Simulation summary

wurtzite AlN with Ca on 16.7% of the cation sites and Hf on 16.7% of the cation sites, (0001) film at -1% biaxial strain, one quasi-random Al32Ca8Hf8N48 cell, single domain / r²SCAN (remark: not checked against measurements) / piezoelectric stress coefficient e33 1.42 C/m² / piezoelectric stress coefficient e31 -0.79 C/m² / piezoelectric stress coefficient e15 -0.38 C/m² / e31,f -1.47 C/m²